Calculated properties

crystal, space group, case, functional, remark, result
seventh transition state in the aqueous cleavage of the Si-N bond of Si(NH2)2F-N(SiH3)2 (a cluster model of silicon nitride) by water (helped by NH3), -, "3 further explicit waters, etchant at 1 mol/L, associative path; at this point: H transfer", B3LYP-D4/C-PCM, -, Si–N distance to the leaving group 2.042 angstrom; magnitude of the imaginary vibrational frequency 1037 cm-1
bare Ti(0001), -, "ordered monolayer of the amine C10H6F17N (R-NH2 → RNH2*, R = 1H,1H,2H,2H-perfluorodecyl)", r2SCAN+rVV10 on rev-vdW-DF2 geometries, "this kind of calculation missed its lab check; r2SCAN+rVV10's magnetism here may be an artefact; at one density or more, without spin, though the layer may be magnetic", "most stable coverage by energy per molecule (among 2.25, 2.69 and 3.37) 2.69 molecules/nm²"
3C-SiC, "F-43m, #216", "Cu substitutional on Si (CuSi), 3C polytype, charge +1, spin 1, about C3v symmetry, nucleus: C with 4 Si at 1.89 Å, 4.73 Å from the atom with the most spin, mean of 3 alike", r2SCAN on HSE06 geometries, in a test radical the isotropic part was over 25% off the all-electron value, A_iso(¹³C) 4.10 MHz; anisotropic ¹³C HFC A_aniso (A∥ = A_iso + 2A_aniso) 1.57 MHz
"nitrogen-doped polar orthorhombic Hf0.5Zr0.5O2 (space group Pca2_1), N on 3.12% of anion sites, compensating V_O on 1.56% of O sites", -, "(111)-oriented film at 0% biaxial strain, single Hf16Zr16O61N2 special quasirandom structure", r2SCAN+rVV10, not checked against measurements, "ε_r^S (static, mean) 22.8; through-thickness static dielectric constant at fixed strain 22.7; ε_∞ (mean) 4.97; ε_a at fixed strain (static, long axis) 20.2; clamped static relative permittivity along b 24.0; clamped static relative permittivity along the polar axis c 24.2"
gaseous ZnCl2(NCMe), -, name: (acetonitrile)dichlorozinc, G0W0@ωB97X-D3(BJ)//ωB97X-D3(BJ), not checked against measurements, "IE of occupied level 14, numbered from the top with degenerate levels merged 30.6 eV"
a-In–Ga–Zn–O with cation ratio In:Ga:Zn = 1:3:6, -, "H atom (neighbours Zn at 1.64 Å (which has 4 O), In at 1.95 Å (5 O); nearest O at 2.60 and 2.64 Å; H at 2.12 Å) at an O vacancy holding two H (charge 0; as two H on metals; the missing O was bonded to 3 In and 1 Zn; nearest metals Zn at 2.3 Å, In at 2.3 Å, In at 2.4 Å, In at 2.5 Å and In at 3.0 Å)", HSE06 on r2SCAN geometries, "such values missed their lab check, which had only other elements; a learned potential made the glass", ²H QCC (C_Q) 0.055 MHz; quadrupolar asymmetry 0.46
ZnTe, -, "Si substitutional on Te (SiTe), defect charge of -2", PBEsol, its small supercell probably lowers the symmetry, interatomic separation r(Si-Zn) for the 4 Zn atoms closest to Si 2.32 angstrom; spring constant along the Si–Zn axis for each of the 4 nearest Zn atoms 7.3 eV/Å²
cubic C, "Fd-3m, #227", "Al–O complex (AlC–OC), charge 0, spin 1/2, about Cs symmetry, nucleus: C with 4 C at 1.53 to 1.55 Å, 2.32 Å from the atom with the most spin, mean of 2 alike", HSE06, -, A_iso(¹³C) 42.6 MHz; anisotropic ¹³C HFC A_aniso (A∥ = A_iso + 2A_aniso) 5.03 MHz; Voronoi atomic spin population ρ 0.042 electrons; atomic s spin population ρ_s (PAW sphere) 0.006 electrons; l = 1 component of the spin population in the atom's PAW sphere 0.024 electrons